Calculated properties

According to PBEsol, the Al impurity on the (110) surface of W (No. 229) (Al atom adsorbed at the step, Al–Al spacing 8.2 Å along it, steps running along [1$\bar{1}$1] between 11.6 Å terraces on non-reconstructed vicinal (5 4 $\bar{1}$)) (remark: converged only to about 0.04 eV) has a ΔΦ relative to the clean surface of -0.02 eV.